| Compound | Space group | Case | Theory | Remark | Formation energy E$_f$ [eV] |
|---|---|---|---|---|---|
| Hf2 Se4 Ta1 Te2 | P3m1, no. 156 | neutral missing Ta atom, 36-atom cell, from the pure elements | HSE06+D3(BJ) | doubtful: it includes the strain energy of another functional's geometry | 2.10 |
| Ag1 Al2 Cu2 Pt3 | Pmmm, no. 47 | neutral missing Al atom, 32-atom cell, from the pure elements | DFT-PBEsol | - | 2.33 |
| Cu4SnSb | F-43m | neutral Sn-on-Sb antisite, 24-atom cell, from the pure elements | BEEF-vdW | doubtful: it includes the strain energy of another functional's geometry | -0.30 |
| Al3 Ga2 In2 P7 | P1, no. 1 | neutral In-on-Ga antisite defect (site 2 of 2), 28-atom cell, from the pure elements | DFT-HSE06 | - | 0.39 |
| Ge1 Si4 Sn1 | P3m1, no. 156 | neutral missing Si atom (site 7 of 8), 36-atom cell, from the pure elements | r2SCAN+SOC | doubtful: it includes the strain energy of another functional's geometry | 1.37 |
| Zr2NiSi3 | Fmmm | neutral Zr vacancy (next to 2 Ni and 10 Si), 24-atom cell, from the pure elements | DFT-HSE06 | doubtful: it includes the strain energy of another functional's geometry | 4.22 |
| C2 Mg1 Zr3 | P6$_3$/mmc, no. 194 | neutral interstitial Ar, 36-atom cell, from the pure elements | DFT-PBEsol | - | 3.14 |
| Ag1 Ca2 Sn4 Zn3 | P$\bar{4}$m2, no. 115 | neutral missing Sn atom (site 1 of 3), 30-atom cell, from the pure elements | DFT-r2SCAN | doubtful: a label or description may not fit the structure that was computed | 0.43 |